Computed values

At the r2SCAN+SOC level, Ti replacing Zr in Sc₂ZrAl₆ intermetallic (P6/mmm) (1/6 substitution) shows an electronic density of states near the Fermi level (within about 0.4 eV) of 0.361 states/eV per atom.
At the r2SCAN level, Mg2ScCd (I4/mmm) shows an electronic density of states near the Fermi level (within about 0.4 eV) of 0.487 states/eV per atom.
At the PBEsol level, a neutral Ti-on-Co antisite defect (6-fold site) in inverse spinel Co₂O₄Ti (Imma) (28-atom host supercell) (remark: not the ground state) shows an electronic density of states near the Fermi level (within about 0.4 eV) of 0.540 states/eV per atom, a DOS spin polarization near E_F of -76.36 %, a net spin magnetisation per cell of 18.98 Bohr magnetons and a largest single-site spin moment (m_max) of 2.428 Bohr magnetons.
According to HSE06, Li replacing Zn (site 2 of 2) in CaZn intermetallic (P6₃/mmc) (1/16 substitution) has an electronic density of states near the Fermi level (within about 0.4 eV) of 0.630 states/eV per atom.